Calculated properties

1. amorphous phase of Y2O3, reaction Y-O + NH3 → Y-NH2 + H-O of one molecule with one Y-O bond, at one 2.21 Å bond picked as typical, with the attacked Y bonded to 6 O, and the leaving O to 4 Y at angles of 94°, 106° and 132° to the bond: r2SCAN+rVV10 (remark: a learned potential made the glass; other bonds change too; the highest of 2 saddles; the attacked bond doesn't fully break; includes a lasting rearrangement of the glass) zero-point correction to the transition-state energy (relative to the free gas and the empty glass) 0.10 eV
2. amorphous phase of TeO2, reaction Te-O + NH3 → Te-NH2 + H-O of one molecule with one Te-O bond, at one 1.84 Å bond picked for a low transition state, with the attacked Te bonded to 4 O, and the leaving O to 1 Te: r2SCAN+rVV10 (remark: a learned potential made the glass; the attacked bond doesn't fully break) zero-point correction to the transition-state energy (relative to the free gas and the empty glass) 0.02 eV, zero-point correction to the reaction energy (from the free gas and the empty glass) 0.12 eV